crystal; symmetry; theory; result
SrScSi4N7; P6_3mc; DFT-HSE06; "ε_∞ 4.69; optical index n 2.17; optical birefringence 0.002; normal-incidence reflectance below the band gap 0.136; electronic part of the polarisability (α_el) 19.1 Å³ per formula unit"
Ag2SnF6; P4_2/mnm; DFT-HSE06; "ε_∞ 2.29; optical index n 1.51; optical birefringence 0.019; normal-incidence reflectance below the band gap 0.042; electronic part of the polarisability (α_el) 10.6 Å³ per formula unit"
AgInF4; P2_1/c; DFT-HSE06; "ε_∞ 2.44; optical index n 1.56; optical birefringence 0.029; normal-incidence reflectance below the band gap 0.048; electronic part of the polarisability (α_el) 6.81 Å³ per formula unit"
La5Mo2O12; P1; DFT-HSE06; "ε_∞ 4.44; optical index n 2.11; optical birefringence 0.273; normal-incidence reflectance below the band gap 0.127; electronic part of the polarisability (α_el) 37.6 Å³ per formula unit"
KFe2Se3; Cmcm; DFT-HSE06; "ε_∞ 6.12; optical index n 2.47; optical birefringence 0.589; normal-incidence reflectance below the band gap 0.180; electronic part of the polarisability (α_el) 23.5 Å³ per formula unit"
SrZn2As2; P-3m1; DFT-r2SCAN; "ε_∞ 10.8; ionic dielectric constant 7.45; optical index n 3.28; optical birefringence 0.185; normal-incidence reflectance below the band gap 0.284; electronic part of the polarisability (α_el) 20.4 Å³ per formula unit"
Rb2CaH4; I4/mmm; DFT-HSE06; "ε_∞ 2.77; optical index n 1.67; optical birefringence 0.011; normal-incidence reflectance below the band gap 0.062; electronic part of the polarisability (α_el) 13.2 Å³ per formula unit"
chromium dinitride; P-6m2; DFT-HSE06; "ε_∞ 20.5; optical index n 4.53; optical birefringence 0.304; normal-incidence reflectance below the band gap 0.408; electronic part of the polarisability (α_el) 4.83 Å³ per formula unit"